Relaxed structures from a DFT study of interstitial O near the interface of SiO2 on the polar faces of Al0.25Ga0.75N

They can include metastable forms and reference structures, such as a clean host or a free molecule. Learned potentials proposed many of the starting structures, and made any amorphous part.

A periodic cell (Al20Ga59H6N75O74Si33, charge +1, net moment 1 μB), relaxed in r2SCAN:
267
Lattice="11.4786 0 0 -0.4415 11.4701 0 0.8757 -0.6175 24.9292" pbc="T T T"
O 9.438 7.457 0.139
N 8.186 7.001 0.199
N 2.337 8.831 0.475
N 5.389 7.868 0.64
N 4.653 11.059 0.6
N 9.417 4.168 0.7
N 6.227 4.841 0.736
N 3.325 5.661 0.738
N 0.31 6.41 0.791
N 7.813 10.239 0.814
N 1.924 0.437 0.867
N 10.378 1.106 0.922
N 7.256 1.881 0.859
N 1.036 3.374 0.865
N 10.873 9.62 0.9
N 4.143 2.674 0.954
Ga 4.106 9.301 1.226
Ga 6.83 0.063 1.344
Ga 3.773 0.838 1.339
Ga 7.982 5.27 1.318
Ga 2.047 7.012 1.32
Ga 7.088 8.539 1.317
Al 1.149 10.11 1.312
Ga 9.042 2.372 1.415
Ga 11.188 4.692 1.387
Al 5.027 6.121 1.388
Al 9.513 10.824 1.435
Al 0.603 1.636 1.46
Ga 5.912 3.116 1.506
Ga 2.791 3.936 1.458
Ga 10.712 7.804 1.472
N 7.184 8.457 3.24
N 4.151 9.213 3.225
N 1.153 9.985 3.228
N 6.817 0.07 3.293
N 3.764 0.845 3.302
N 0.649 1.628 3.325
N 11.2 4.682 3.321
N 8.063 5.441 3.254
N 5.038 6.198 3.284
N 2.027 7.007 3.301
N 10.352 7.725 3.325
N 9.473 10.778 3.311
N 9.004 2.398 3.353
N 5.942 3.191 3.413
N 2.833 3.98 3.383
Ga 1.986 0.332 3.91
Ga 10.351 1.112 3.948
Al 6.341 4.958 3.948
Al 3.299 5.728 3.944
Ga 8.552 7.215 3.909
Al 5.446 7.964 3.892
Al 2.427 8.759 3.92
Ga 10.836 9.54 3.933
Ga 7.698 10.264 3.933
Ga 4.614 11.011 3.934
Ga 7.243 1.858 3.981
Ga 4.154 2.642 3.973
Ga 1.058 3.411 3.976
Ga 9.429 4.192 3.959
Ga 0.234 6.449 3.956
N 1.97 0.338 5.845
N 6.358 4.965 5.831
N 3.268 5.747 5.836
N 5.448 8.017 5.792
N 2.441 8.736 5.836
N 10.347 1.105 5.876
N 7.222 1.828 5.909
N 4.147 2.643 5.902
N 1.022 3.433 5.899
N 9.472 4.208 5.892
N 0.227 6.441 5.898
N 8.558 7.242 5.851
N 10.814 9.519 5.856
N 7.655 10.298 5.88
N 4.634 11 5.893
Al 6.797 0.078 6.504
Ga 3.733 0.834 6.504
Ga 0.644 1.613 6.504
Ga 9.009 2.388 6.481
Ga 5.93 3.176 6.512
Ga 2.81 3.949 6.483
Al 11.215 4.685 6.491
Ga 8.11 5.459 6.541
Ga 5.043 6.238 6.534
Al 1.969 6.98 6.46
Ga 10.338 7.742 6.491
Ga 7.208 8.498 6.521
Al 4.177 9.25 6.479
Ga 1.099 10.033 6.5
Ga 9.459 10.78 6.485
N 1.961 6.96 8.348
N 6.791 0.102 8.394
N 3.701 0.882 8.448
N 0.676 1.57 8.439
N 9.004 2.378 8.393
N 2.836 3.914 8.409
N 11.212 4.663 8.364
N 10.308 7.77 8.43
N 4.209 9.228 8.386
N 9.466 10.765 8.411
N 5.895 3.222 8.456
N 8.063 5.443 8.485
N 5.088 6.242 8.516
N 7.165 8.477 8.477
N 1.102 10.093 8.454
Ga 10.337 1.099 9.008
Ga 7.235 1.903 9.047
Al 4.143 2.671 8.96
Ga 9.444 4.16 9.039
Ga 0.151 6.461 8.972
Ga 2.412 8.755 8.955
Ga 7.687 10.278 9.031
Al 1.989 0.37 9.086
Ga 1.058 3.384 9.066
Ga 3.298 5.681 9.058
Ga 8.547 7.239 9.13
Ga 10.811 9.538 9.111
Ga 4.589 11.042 9.052
Al 6.346 4.946 9.152
Al 5.452 8.005 9.174
N 4.106 2.728 10.788
N 10.322 1.118 10.906
N 9.455 4.099 10.941
N 0.18 6.487 10.891
N 2.387 8.682 10.885
N 7.719 10.286 10.944
N 2.017 0.397 11.028
N 7.274 1.913 10.995
N 1.013 3.305 11.005
N 3.222 5.718 11.031
N 4.556 11.025 11.029
N 6.333 4.929 11.106
N 8.563 7.242 11.067
N 10.857 9.582 11.102
Al 1.9 6.952 11.231
N 5.368 8.078 11.159
Ga 6.815 0.109 11.54
Ga 11.218 4.668 11.537
Ga 3.831 1.008 11.557
Al 0.572 1.537 11.598
Al 9.039 2.369 11.581
Ga 5.834 3.078 11.589
Ga 1.209 10.06 11.621
Ga 9.458 10.829 11.573
Ga 2.771 3.888 11.668
Ga 8.178 5.402 11.665
Ga 7.242 8.535 11.71
Al 3.971 9.343 11.668
Ga 4.99 6.212 11.807
Ga 10.36 7.742 11.767
O 5.037 1.925 13.022
O 2.652 9.82 13.103
O 11.72 0.949 13.213
H 2.82 3.782 13.184
O 6.953 -0.07 13.309
O 9.316 2.127 13.271
O 11.391 5.125 13.278
H 10.572 7.864 13.277
O 8.686 5.204 13.376
O 7.538 8.904 13.48
O 4.949 6.028 13.629
O 9.094 11.028 13.762
Si 10.298 1.076 13.987
Si 7.506 10.401 14.063
Si 10.075 5.225 14.188
O 3.169 7.688 14.512
Si 5.165 2.246 14.631
O 6.347 3.389 14.711
Si 2.976 9.284 14.653
Si 4.053 6.37 14.922
O 4.411 9.973 14.874
O 3.695 2.709 15.123
O 10.057 6.573 15.125
O 10.135 4.016 15.249
O 2.934 5.225 15.228
O 5.559 0.986 15.548
O 10.596 1.457 15.526
O 6.905 10.469 15.577
O 1.116 3.221 15.7
Si 2.651 3.736 15.808
O 7.676 5.64 15.806
O 1.892 9.578 15.811
Si 5.346 10.885 15.834
Si 11.029 2.955 16.039
Si 7.058 4.119 15.99
Si 8.889 6.7 16.215
O 4.925 6.662 16.295
O 8.618 8.303 16.482
O 10.907 9.689 16.597
O 8.067 3.078 16.709
O 5.825 4.327 17.028
Si 0.945 9.408 17.132
Si 9.46 9.43 17.306
O 4.817 10.535 17.313
O 2.954 3.757 17.375
O 10.552 3.072 17.596
Si 5.488 5.809 17.587
O 8.609 10.786 17.596
O 9.391 6.168 17.66
O 1.04 7.925 17.829
Si 8.981 3.009 18.057
O 1.4 10.522 18.244
O 6.825 6.325 18.386
Si 3.082 4.606 18.719
O 4.32 5.654 18.685
O 8.753 1.628 18.846
Si 8.322 5.818 18.824
O 9.881 8.961 18.809
Si 8.422 0.059 18.917
O 1.764 5.524 18.924
Si 4.878 10.993 18.861
O 8.484 4.214 19.047
O 6.856 -0.127 19.122
O 4.463 0.893 19.067
Si 1.319 7.055 19.192
Si 1.658 -0.366 19.762
O 3.365 3.444 19.799
O 4.382 9.723 19.76
O 2.095 1.178 19.964
Si 3.576 1.862 20.039
O 2.52 7.808 19.966
O 8.76 6.637 20.136
O 11.482 6.891 20.149
Si 9.925 9.889 20.15
O 8.625 10.824 20.233
O 11.158 10.92 20.19
Si 3.203 9.087 20.677
O 2.093 10.255 20.822
Si 10.088 7.165 20.894
O 10.002 8.742 21.278
O 4.369 1.9 21.449
O 5.782 -0.272 22.073
O 3.599 8.597 22.181
O 9.909 6.385 22.335
Si 5.248 1.157 22.551
O 7.144 6.218 23.146
O 5.995 8.648 23.203
O 6.471 1.907 23.333
O 5.307 4.143 23.251
O 11.416 4.386 23.317
Si 8.699 6.644 23.346
O 1.534 7.322 23.312
O 10.22 1.94 23.405
O 8.749 4.134 23.387
O 2.697 4.613 23.403
O 1.533 0.84 23.506
O 8.605 8.252 23.489
Si 2.729 8.357 23.543
Ga 6.012 10.397 23.529
O 4.524 6.577 23.551
O 10.341 10.281 23.628
O 7.776 10.853 23.567
O 4.13 0.695 23.706
Ga 6.986 3.669 23.706
Ga 1.198 5.59 23.747
O 2.085 9.858 23.691
Si 10.197 3.49 23.804
Si 5.999 7.214 23.788
Ga 11.263 0.552 23.867
Si 4.151 5.01 23.87
Si 2.742 -0.051 24.029
Si 8.863 9.765 23.956
H 8.098 1.24 24.763
H 1.947 2.768 24.769
H 11.675 8.971 24.807
H 5.081 2.091 24.868

A periodic cell (Al20Ga59H6N75O74Si33, charge +1, net moment 1 μB), relaxed in r2SCAN:
267
Lattice="11.4786 0 0 -0.4415 11.4701 0 0.8757 -0.6175 24.9292" pbc="T T T"
N 2.311 8.801 0.467
N 4.642 11.03 0.599
N 9.393 4.136 0.716
N 5.449 7.883 0.675
N 6.275 4.862 0.773
N 3.314 5.685 0.77
N 0.18 6.418 0.789
N 7.797 10.284 0.837
N 1.897 0.382 0.886
N 7.239 1.867 0.886
N 1.035 3.364 0.886
N 10.782 9.52 0.908
N 10.386 1.086 0.961
N 4.142 2.664 0.975
N 8.576 7.14 0.962
Ga 4.111 9.261 1.22
Ga 3.762 0.813 1.328
Ga 1.946 6.996 1.312
Ga 7.215 8.503 1.342
Al 1.078 10.036 1.314
Ga 6.812 0.049 1.363
Ga 9.032 2.357 1.421
Ga 11.152 4.668 1.386
Ga 8.035 5.317 1.421
Al 5.047 6.136 1.401
Ga 10.394 7.699 1.449
Al 0.606 1.619 1.483
Ga 5.92 3.133 1.521
Ga 2.793 3.94 1.459
Al 9.499 10.809 1.461
N 4.132 9.192 3.236
N 1.128 9.958 3.238
N 6.801 0.054 3.319
N 3.749 0.822 3.306
N 0.645 1.611 3.35
N 11.185 4.66 3.338
N 5.035 6.187 3.309
N 2 6.985 3.305
N 7.18 8.456 3.301
N 9.465 10.756 3.341
N 8.996 2.372 3.376
N 5.926 3.173 3.438
N 2.826 3.966 3.395
N 8.05 5.392 3.377
N 10.334 7.702 3.383
Ga 1.974 0.301 3.902
Al 3.288 5.719 3.936
Al 5.447 7.958 3.896
Al 2.409 8.734 3.913
Ga 10.818 9.498 3.939
Ga 4.598 10.988 3.932
Ga 10.342 1.088 3.952
Ga 7.23 1.841 3.986
Ga 4.14 2.619 3.965
Ga 1.049 3.401 3.975
Ga 9.42 4.16 3.992
Al 6.325 4.936 3.98
Ga 0.209 6.438 3.954
Ga 8.537 7.193 3.953
Ga 7.683 10.243 3.951
N 3.254 5.733 5.843
N 5.435 8.003 5.812
N 2.427 8.718 5.847
N 1.959 0.315 5.852
N 10.338 1.084 5.895
N 7.212 1.812 5.928
N 4.134 2.621 5.909
N 1.014 3.415 5.911
N 9.466 4.181 5.936
N 6.333 4.944 5.87
N 0.215 6.42 5.923
N 8.542 7.223 5.908
N 10.8 9.501 5.883
N 7.647 10.286 5.914
N 4.622 10.983 5.906
Al 6.786 0.063 6.506
Ga 3.72 0.814 6.496
Ga 0.636 1.594 6.495
Ga 9 2.362 6.486
Ga 5.914 3.153 6.512
Ga 2.802 3.933 6.47
Al 11.21 4.666 6.495
Ga 8.095 5.436 6.545
Ga 5.026 6.227 6.531
Al 1.956 6.962 6.456
Ga 10.326 7.722 6.494
Ga 7.193 8.486 6.528
Al 4.164 9.234 6.476
Ga 1.085 10.014 6.495
Ga 9.451 10.761 6.493
N 6.784 0.088 8.408
N 0.667 1.553 8.444
N 8.996 2.354 8.41
N 2.831 3.899 8.408
N 11.209 4.646 8.381
N 1.954 6.948 8.362
N 4.202 9.216 8.395
N 9.461 10.748 8.44
N 3.688 0.864 8.454
N 5.883 3.2 8.469
N 8.049 5.424 8.505
N 5.078 6.233 8.528
N 10.296 7.752 8.457
N 7.154 8.465 8.501
N 1.088 10.076 8.469
Ga 2.408 8.747 8.944
Ga 10.334 1.085 9.01
Ga 7.225 1.888 9.046
Al 4.132 2.652 8.952
Ga 1.061 3.362 9.048
Ga 9.432 4.141 9.018
Ga 3.295 5.661 9.045
Ga 0.146 6.446 8.953
Ga 7.675 10.264 9.033
Ga 4.58 11.031 9.041
Al 1.977 0.355 9.08
Al 6.326 4.929 9.14
Ga 8.527 7.221 9.122
Ga 10.803 9.516 9.106
Al 5.444 7.993 9.174
N 4.091 2.712 10.787
N 10.32 1.107 10.925
N 9.448 4.091 10.931
N 0.186 6.473 10.897
N 2.389 8.677 10.883
N 2.002 0.384 11.03
N 7.272 1.904 11.007
N 1.014 3.289 10.998
N 3.222 5.704 11.029
N 7.713 10.274 10.96
N 4.555 11.02 11.026
N 6.309 4.911 11.106
N 8.533 7.218 11.087
Al 1.912 6.946 11.194
N 5.369 8.073 11.179
N 10.852 9.555 11.159
Ga 6.806 0.101 11.539
Ga 3.817 0.989 11.543
Ga 11.223 4.648 11.47
Al 0.572 1.531 11.604
Al 9.035 2.365 11.575
Ga 5.82 3.059 11.574
Ga 8.145 5.37 11.618
Ga 1.218 10.049 11.616
Ga 9.45 10.821 11.555
Ga 2.769 3.878 11.661
Ga 10.347 7.711 11.741
Ga 7.235 8.536 11.733
Al 3.974 9.341 11.653
Ga 4.979 6.207 11.8
O 5.019 1.907 13.018
O 2.671 9.855 13.082
O 11.73 0.994 13.244
H 2.799 3.791 13.181
O 11.344 5.082 13.244
O 6.955 -0.077 13.312
O 9.348 2.21 13.282
O 8.611 5.107 13.365
O 7.62 8.924 13.507
O 4.937 6.057 13.632
O 9.092 11.091 13.828
Si 10.304 1.132 14
Si 10.015 5.1 14.095
Si 7.52 10.43 14.087
H 10.048 7.432 14.316
O 3.118 7.709 14.489
Si 5.145 2.245 14.616
Si 2.992 9.315 14.621
O 6.326 3.398 14.676
O 4.445 9.957 14.848
Si 4.019 6.406 14.905
O 9.955 6.673 14.947
O 3.684 2.727 15.118
O 2.919 5.25 15.232
O 10.167 4.189 15.379
O 5.546 0.994 15.543
O 10.577 1.565 15.535
O 6.896 10.484 15.596
O 1.118 3.279 15.75
O 7.626 5.721 15.684
Si 2.668 3.763 15.828
O 1.921 9.664 15.77
Si 5.33 10.892 15.835
Si 7.021 4.173 15.927
Si 11.039 3.025 16.094
Si 8.761 6.786 16.172
O 4.878 6.735 16.278
O 8.649 8.39 16.408
O 10.953 9.701 16.52
O 8.075 3.197 16.663
O 5.805 4.403 16.966
Si 0.997 9.457 17.096
Si 9.512 9.523 17.257
O 4.755 10.546 17.298
O 3.014 3.776 17.383
Si 5.464 5.876 17.547
O 9.379 6.18 17.517
O 8.676 10.886 17.523
O 10.533 3.122 17.637
O 1.135 7.956 17.737
Si 8.946 3.083 18.041
O 6.841 6.419 18.25
O 1.409 10.559 18.224
Si 3.129 4.622 18.735
O 4.362 5.684 18.695
Si 8.316 5.896 18.737
O 8.66 1.698 18.789
O 9.93 9.061 18.75
Si 8.431 0.11 18.855
O 1.812 5.553 18.887
Si 4.884 10.992 18.854
O 6.885 -0.186 19.025
O 8.46 4.306 19.013
O 4.528 0.92 19.091
Si 1.38 7.096 19.122
Si 1.695 -0.327 19.752
O 3.431 3.467 19.812
O 4.402 9.732 19.767
O 2.146 1.211 19.936
O 8.757 6.823 19.949
O 2.55 7.839 19.938
O 11.482 6.969 19.97
Si 3.629 1.88 20.069
Si 9.959 9.978 20.114
O 11.629 -0.466 20.162
O 8.658 10.909 20.168
Si 10.108 7.253 20.735
Si 3.226 9.1 20.699
O 2.111 10.271 20.804
O 10.034 8.806 21.207
O 4.376 1.887 21.494
O 5.783 -0.296 22.084
O 9.936 6.375 22.079
O 3.599 8.596 22.201
Si 5.252 1.123 22.599
O 6.124 8.61 23.167
O 8.746 3.987 23.288
O 5.335 4.129 23.305
O 11.449 4.281 23.275
O 7.342 6.224 23.257
Si 8.912 6.688 23.264
O 1.529 7.282 23.277
O 6.453 1.877 23.387
O 10.227 1.888 23.443
O 2.727 4.676 23.425
O 1.556 0.839 23.518
O 8.76 8.257 23.546
Ga 6.037 10.354 23.531
O 7.793 10.843 23.538
O 4.658 6.57 23.559
Si 2.696 8.335 23.554
O 10.368 10.293 23.635
O 4.132 0.633 23.737
Ga 7.022 3.651 23.742
O 2.034 9.83 23.683
Si 10.187 3.452 23.807
Ga 1.152 5.553 23.755
Si 6.134 7.2 23.826
Ga 11.293 0.547 23.909
Si 4.19 5.036 23.899
Si 8.891 9.793 23.991
Si 2.73 -0.089 24.053
O 9.838 6.178 24.518
H 8.083 1.231 24.789
H 1.938 2.745 24.789
H 11.595 8.915 24.813
H 5.101 2.092 24.889

A periodic cell (Al20Ga59H6N75O74Si33, charge +2), relaxed in r2SCAN:
267
Lattice="11.4786 0 0 -0.4415 11.4701 0 0.8757 -0.6175 24.9292" pbc="T T T"
N 2.305 8.821 0.456
N 4.633 11.04 0.599
N 9.402 4.152 0.74
N 3.332 5.672 0.731
N 0.287 6.385 0.739
N 5.387 7.909 0.706
N 6.222 4.821 0.774
N 10.8 9.589 0.848
N 7.787 10.274 0.841
N 1.895 0.404 0.867
N 10.377 1.099 0.946
N 7.237 1.883 0.886
N 1.031 3.366 0.871
N 4.115 2.656 0.961
O 8.107 7.066 1.052
Ga 10.527 7.73 1.205
Ga 4.064 9.29 1.233
Ga 3.743 0.816 1.333
Ga 2.006 7.003 1.301
Al 1.088 10.069 1.3
Ga 6.795 0.076 1.364
Ga 9.033 2.349 1.436
Ga 2.784 3.946 1.448
Ga 11.176 4.681 1.382
Al 5.03 6.135 1.409
Ga 7.021 8.634 1.447
Al 0.6 1.627 1.474
Ga 5.874 3.099 1.528
Ga 7.949 5.156 1.454
Al 9.491 10.824 1.457
N 10.292 7.699 3.18
N 4.11 9.208 3.241
N 1.11 9.966 3.216
N 6.783 0.07 3.315
N 3.731 0.829 3.305
N 0.632 1.621 3.34
N 11.176 4.669 3.322
N 5.018 6.195 3.311
N 1.995 6.996 3.287
N 7.128 8.491 3.345
N 9.443 10.768 3.328
N 8.983 2.379 3.379
N 5.906 3.177 3.438
N 2.813 3.975 3.382
N 8.027 5.386 3.36
Ga 1.954 0.308 3.905
Al 3.268 5.724 3.941
Ga 0.178 6.464 3.894
Ga 8.527 7.209 3.885
Al 5.402 7.964 3.932
Al 2.388 8.747 3.911
Ga 10.79 9.481 3.877
Ga 4.58 11.001 3.944
Ga 10.336 1.095 3.957
Ga 7.215 1.853 3.998
Ga 4.117 2.625 3.975
Ga 1.04 3.41 3.974
Ga 9.42 4.165 3.992
Al 6.295 4.94 3.994
Ga 7.668 10.276 3.976
N 1.942 0.324 5.848
N 3.236 5.74 5.841
N 5.409 8.008 5.829
N 2.409 8.728 5.837
N 10.78 9.496 5.827
N 10.326 1.093 5.891
N 7.197 1.821 5.931
N 4.118 2.631 5.912
N 1.001 3.427 5.904
N 9.453 4.192 5.925
N 6.318 4.953 5.873
N 0.19 6.44 5.869
N 8.532 7.233 5.851
N 7.631 10.299 5.918
N 4.607 10.993 5.909
Al 1.933 6.973 6.444
Al 6.768 0.073 6.519
Ga 3.703 0.823 6.505
Ga 0.623 1.605 6.499
Ga 8.986 2.372 6.491
Ga 5.899 3.161 6.525
Ga 2.787 3.943 6.48
Al 11.198 4.685 6.481
Ga 8.084 5.452 6.536
Ga 5.005 6.231 6.55
Ga 10.308 7.73 6.478
Ga 7.181 8.489 6.519
Al 4.141 9.245 6.49
Ga 1.061 10.017 6.483
Ga 9.443 10.763 6.482
N 1.933 6.955 8.347
N 6.769 0.096 8.413
N 0.655 1.566 8.442
N 8.985 2.369 8.408
N 2.816 3.91 8.416
N 11.195 4.665 8.368
N 10.283 7.768 8.433
N 4.182 9.225 8.4
N 9.45 10.757 8.419
N 3.678 0.877 8.457
N 5.871 3.212 8.474
N 8.041 5.438 8.492
N 5.061 6.237 8.536
N 7.141 8.471 8.488
N 1.072 10.086 8.45
Ga 10.321 1.09 9.011
Al 4.121 2.663 8.965
Ga 9.424 4.156 9.03
Ga 0.131 6.461 8.96
Ga 2.385 8.752 8.953
Ga 7.669 10.272 9.035
Al 1.966 0.362 9.081
Ga 7.215 1.896 9.055
Ga 1.042 3.376 9.052
Ga 3.273 5.678 9.058
Ga 8.522 7.233 9.122
Ga 10.792 9.533 9.111
Ga 4.565 11.037 9.057
Al 6.322 4.939 9.154
Al 5.426 8.002 9.18
N 4.08 2.732 10.802
N 10.305 1.113 10.913
N 9.445 4.095 10.942
N 0.151 6.5 10.891
N 2.365 8.683 10.888
N 1.999 0.397 11.025
N 7.26 1.913 11.003
N 0.989 3.305 10.999
N 3.198 5.718 11.043
N 7.704 10.285 10.951
N 4.541 11.027 11.036
N 6.317 4.925 11.115
N 8.536 7.243 11.072
N 10.839 9.587 11.124
Al 1.878 6.957 11.237
N 5.35 8.078 11.171
Ga 6.795 0.109 11.548
Ga 11.205 4.671 11.525
Ga 3.813 1.002 11.562
Al 0.557 1.534 11.597
Al 9.02 2.364 11.594
Ga 5.82 3.076 11.599
Ga 1.201 10.066 11.63
Ga 9.432 10.832 11.601
Ga 2.751 3.892 11.657
Ga 8.149 5.403 11.663
Ga 10.33 7.745 11.739
Ga 7.214 8.544 11.724
Al 3.951 9.346 11.673
Ga 4.971 6.217 11.816
O 5.045 1.925 13.019
O 2.66 9.84 13.093
O 11.721 0.953 13.214
H 2.74 3.777 13.186
O 6.965 -0.055 13.314
O 9.325 2.144 13.281
O 11.418 5.134 13.26
H 10.486 7.869 13.275
O 8.725 5.186 13.357
O 7.542 8.919 13.487
O 4.949 6.021 13.632
O 9.098 11.041 13.767
Si 10.306 1.091 13.998
Si 7.508 10.416 14.08
Si 10.114 5.23 14.185
O 3.19 7.713 14.492
Si 5.186 2.265 14.626
Si 3.005 9.31 14.642
O 6.375 3.402 14.684
O 4.44 9.999 14.847
Si 4.058 6.391 14.926
O 3.714 2.751 15.091
O 10.08 6.603 15.08
O 2.932 5.252 15.235
O 10.183 4.043 15.256
O 10.616 1.479 15.53
O 5.566 1.01 15.555
O 6.911 10.493 15.592
O 1.148 3.232 15.722
O 7.708 5.672 15.748
Si 2.679 3.758 15.821
O 1.934 9.628 15.795
Si 5.347 10.906 15.842
Si 7.087 4.148 15.958
Si 11.063 2.968 16.055
Si 8.91 6.736 16.185
O 4.935 6.693 16.29
O 8.666 8.34 16.445
O 10.966 9.7 16.582
O 8.104 3.118 16.677
O 5.859 4.365 16.993
Si 1.006 9.44 17.126
Si 9.515 9.461 17.284
O 4.793 10.547 17.308
O 3.023 3.762 17.377
O 10.573 3.093 17.602
Si 5.522 5.84 17.573
O 9.422 6.187 17.616
O 8.674 10.825 17.56
O 1.149 7.952 17.797
Si 8.995 3.037 18.042
O 1.45 10.55 18.241
O 6.87 6.368 18.34
Si 3.145 4.611 18.726
O 4.382 5.662 18.691
O 8.746 1.655 18.817
Si 8.359 5.85 18.796
O 9.921 8.99 18.788
Si 8.46 0.078 18.882
O 1.83 5.539 18.904
Si 4.909 10.994 18.861
O 8.5 4.247 19.023
O 6.9 -0.156 19.065
O 4.523 0.906 19.092
Si 1.407 7.079 19.162
Si 1.708 -0.351 19.765
O 3.425 3.453 19.808
O 4.432 9.731 19.778
O 2.149 1.189 19.978
O 2.593 7.807 19.981
Si 3.629 1.871 20.062
O 8.812 6.67 20.098
O 11.537 6.944 20.061
Si 9.966 9.925 20.129
O 8.668 10.862 20.203
O 11.203 10.948 20.176
Si 3.256 9.093 20.699
Si 10.156 7.208 20.819
O 2.132 10.252 20.822
O 10.042 8.772 21.248
O 4.403 1.902 21.482
O 5.809 -0.283 22.084
O 10.075 6.406 22.248
O 3.642 8.621 22.223
Si 5.271 1.141 22.581
O 5.391 4.148 23.244
O 6.195 8.615 23.177
O 11.473 4.319 23.347
O 2.796 4.656 23.337
O 1.547 7.299 23.28
O 6.48 1.888 23.385
O 10.209 1.927 23.446
O 8.796 4.125 23.402
O 7.419 6.23 23.395
Si 8.997 6.683 23.384
O 1.55 0.869 23.515
O 4.707 6.574 23.549
O 8.771 8.274 23.54
Si 2.705 8.369 23.541
Ga 6.029 10.357 23.53
O 10.357 10.319 23.643
O 7.784 10.868 23.572
O 4.14 0.647 23.715
Ga 7.046 3.659 23.736
Ga 1.261 5.545 23.704
O 2.028 9.855 23.67
Si 10.217 3.476 23.844
Ga 11.286 0.574 23.888
Si 4.242 5.036 23.854
Si 6.168 7.211 23.851
Si 2.732 -0.062 24.029
Si 8.884 9.809 23.988
H 8.077 1.242 24.788
H 1.936 2.739 24.774
H 11.614 9.07 24.757
H 5.078 2.079 24.877
N 9.898 6.525 24.926
